Calculated properties

compound & method & remark & thermodynamic threshold energy at 0 K [eV] \\
\hline
gas-phase dissociative electron attachment e⁻ + SnHEt2 → SnHEt + C2H5⁻ & ωB97M-V//ωB97X-D3(BJ) & not checked against measurements & 1.78 \\
H⁻ formation from gaseous SnH$_{2}$Br$_{2}$ by electron-induced ion-pair dissociation, leaving SnHBr$_{2}$⁺ & r²SCAN-D4//ωB97X-D3(BJ) & not checked against measurements & 10.20 \\
gas-phase dissociative ionization e⁻ + Hf(OEt)2 → Hf(OEt) + OEt⁺ (rearranged) + 2 e⁻ & ωB97M-V//ωB97X-D3(BJ) & not checked against measurements & 11.38 \\
gas-phase dissociative ionization e⁻ + GaMeF2 → GaMeF⁺ + F + 2 e⁻ & r²SCAN-D4//ωB97X-D3(BJ) & not checked against measurements & 12.81 \\